* (001)-oriented tetragonal Cu4CaP2 surface (space group P42/mnm), film 5.6 angstroms in thickness: DFT (r2SCAN) work function φ 4.19 eV
* orthorhombic NiF2 (space group Cmmm): DFT (r2SCAN) (remark: doubtful) computed largest energy gap near the Fermi level 2.990 eV, computed E_LUMO − E_HOMO 2.990 eV [measured: NiF2 (P42/mnm): band gap = 9.0 eV]
* Ta5Mo3 (space group I4mm), W substituting for Ta (site 1 of 4), 1 in 20: DFT (r2SCAN) cell parameter a 4.551 Å, length of lattice vector c 13.07 Å, avg. dopant–NN distance (14 neighbors) 2.977 Å, relative change in volume per atom -0.464 %
* (010)-oriented monoclinic Hg5BeTe6 surface (space group Cm), film 20.2 angstroms in thickness: hybrid DFT (HSE06) E_vac − E_VBM 5.29 eV
* Sn3S5Se (space group Cm): DFT (LDA) (remark: doubtful: it includes the strain energy of another functional's geometry) E_f -0.48 eV per atom
* hexagonal ZnTi4N3 (space group P63/mmc), Bi substituting for Ti (BiTi) (6-fold site), 3.12% Bi-doped: v2-sregTM N(E) within ~0.4 eV of EF 0.472 states/eV per atom
* rhombohedral IrSr3LiO6 (space group R-3c), Ba substituting for Sr (BaSr), substitution level 1/12: hybrid DFT (HSE06) (remark: doubtful: the cells may differ in a second way, such as a distortion that only some of them made, so their differences needn't come from the stated change) N(E) within ~0.4 eV of EF 0.004 states/eV per atom
* tetragonal CdBa2 (space group I4/mmm), Sn substituting for Cd (SnCd), substitution level 1/9: vdW-DF3-opt1 N(E) within ~0.4 eV of EF 1.022 states/eV per atom